Computed values

We ran rev-vdW-DF2 on Nb5Te2 (I4/mmm) and found that its net magnetic moment μ is 0.00 Bohr magnetons per atom.
We ran r2SCAN on Y24Al7RuO48 (Cm) (remark: the magnetic order is undecided) and found that its net magnetic moment μ is 0.06 Bohr magnetons per atom.